{"compound": "regular Si-O bond near the interface of HfO2/nitrided SiO2 on Si(001)", "system": "1.4 Å into the amorphous SiO2 from interface 2, the first interface of SiO2 with HfO2, total charge 0, reaction: Si-O + H2 → Si-H + H-O", "method": "DFT-r2SCAN", "remark": "one path at one site in one model; an end point may not be fully relaxed; the path dips below its start; the reactants have a lower arrangement; not checked against measurements", "initial-state energy on the reaction path, measured from the bare neutral site and isolated H2 [eV]": 0.15}
{"compound": "O vacancy in the near-interface region of SiO2 on polar-face GaN", "system": "2.8 Å into the amorphous SiO2 from interface 2, the N face, (000-1), of GaN against SiO2, total charge 0, reaction: Si-Si + H2 → Si-H + H-Si", "method": "RPBE", "remark": "one path at one site in one model; not checked against measurements", "initial-state energy on the reaction path, measured from the bare neutral site and isolated H2 [eV]": 0.21, "ETS − E(site⁰) − E(H2, gas) [eV]": 1.65, "FS energy referenced to the separated reactants, neutral site and gas-phase H2 [eV]": -0.63}